DFT results

RbCu4S3 (No. 123) (r2SCAN lattice parameters and atomic positions) was studied in DFT-PBEsol, where its mean Fermi velocity vF equals 2.80 ×10⁵ m/s.